* Co7Al2 (space group P-3m1): GGA-PBEsol density of states within about 0.2 eV of the Fermi level 1.326 states/eV per atom, spin polarisation near the Fermi level -73.75 %, largest spin moment on one atom 1.633 μB
* Nb5W4Mo (space group P4/mmm): r2SCAN+rVV10 density of states within about 0.2 eV of the Fermi level 0.654 states/eV per atom
* WRu (space group Pmma): HSE density of states within about 0.2 eV of the Fermi level 0.776 states/eV per atom, mean Fermi velocity 4.487 10⁵ m/s
* InGaBi2 (space group C2/m), +2.4% biaxial strain in the (001) plane: r²SCAN density of states within about 0.2 eV of the Fermi level 0.370 states/eV per atom, energy relative to the unstrained cell 7.863 meV/atom, mean in-plane stress, positive in tension 1.717 GPa
* Au2InSb2 (space group P6_3/mmc), on the lattice of Au2InBi2: GGA-PBEsol (remark: doubtful) density of states within about 0.2 eV of the Fermi level 0.386 states/eV per atom
* V2RhPd (space group P4/mmm): SCAN+rVV10 density of states within about 0.2 eV of the Fermi level 0.874 states/eV per atom, mean Fermi velocity 3.924 10⁵ m/s
* LaZnGa (space group Imma): HSE density of states within about 0.2 eV of the Fermi level 0.404 states/eV per atom
* Mo2ZrSe5Te (space group P3m1): rev-vdW-DF2 density of states within about 0.2 eV of the Fermi level 0.397 states/eV per atom